| formula | space group | system | theory | remark | energy of substitution [eV] |
|---|---|---|---|---|---|
| Bi4As2Se3 | P-3m1 | Ge substituting for As, 1 in 8 | vdW-DF3-opt2 | doubtful | 0.87 |
| C15 TiCo2 | Fd-3m | Pt substituting for Co, 1 in 16 | r2SCAN+rVV10 | - | -0.66 |
| orthorhombic YAuAl | Pnma | Pt atom occupying an Au lattice site, 1 out of 8 | HSE06 | - | -1.19 |
| tetragonal Ti2Ge | I4/mmm | Sn atom occupying a Ge lattice site, 1 out of 10 | PET-OMat-S (machine-learned potential) | - | 1.06 |
| tetragonal Ca8As5S | I-4 | Al atom occupying an As lattice site (site 2 of 2), 1 out of 10 | r2SCAN+SOC | doubtful: it includes the strain energy of another functional's geometry | 2.52 |
| rhombohedral BaBiO3 | R-3 | Pd substituting for Bi (site 2 of 2), 1 in 8 | BEEF-vdW | doubtful: it includes the strain energy of another functional's geometry | 2.23 |
| trigonal MgHg2Te3 | P3m1 | P atom occupying a Te lattice site (site 3 of 6), 1 out of 18 | HSE06 | doubtful: it includes the strain energy of another functional's geometry | 1.72 |
| orthorhombic In2AlBSb4 | Pmm2 | Be atom occupying a B lattice site, 1 out of 4 | r2SCAN | doubtful | -1.57 |
| monoclinic Ba3Si2As4 | C2/c | Sb atom occupying an As lattice site (next to 2 Si), 1 out of 16 | PET-OMat-S (machine-learned potential) | - | 0.55 |
| CuIn3P2S2 | P-4m2 | Bi substituting for S, 1 in 8 | HSE06 | doubtful: it includes the strain energy of another functional's geometry | 2.26 |
| PuPt2 | Fd-3m | W substituting for Pu, 1 in 8 | PBEsol | - | 4.22 |
| VPt4SSe9 | P3m1 | As substituting for Se (site 8 of 9), 1 in 27 | r2SCAN+rVV10 | doubtful: it includes the strain energy of another functional's geometry | 0.41 |
| hexagonal Au7Cu2 | P-62m | Zn atom occupying an Au lattice site (12-fold site), 1 out of 21 | PBEsol | - | -0.60 |
| alpha-ditantalum carbide | P-3m1 | Rh atom occupying a Ta lattice site, 1 out of 18 | PET-OMat-S (machine-learned potential) | - | 1.35 |
| tetragonal TiFeO4 | I-4m2 | Co atom occupying a Fe lattice site, 1 out of 5 | LDA | doubtful: it includes the strain energy of another functional's geometry | 0.69 |
| tetragonal Au2In3Sb | P-4m2 | Zn atom occupying an Au lattice site, 1 out of 8 | PBEsol | - | 0.78 |